DFT results

formula & symmetry & functional & result \\
\hline
Ta₅Ge₃B & P6₃/mcm & r2SCAN & modulus of rigidity 123 GPa; modulus of elasticity in tension 311 GPa; Poisson's ratio (μ) 0.26; ρ 13.8 g/cc; bulk modulus −V(∂P/∂V) 218 GPa; universal anisotropy index A^U 0.02 \\
Ag₄AuZn₈ & Pmm2 & r2SCAN & plasma energy ħω_p 6.46 eV; rms Fermi velocity ⟨v_F²⟩^(1/2) 11.0 ×10⁵ m/s; resistivity–mean free path product (ρλ) 13.6 ×10⁻¹⁶ Ω m²; minimum plasma frequency 5.48 eV; largest principal plasma frequency 7.51 eV; ρλ along the most favorable axis 10.8 ×10⁻¹⁶ Ω m² \\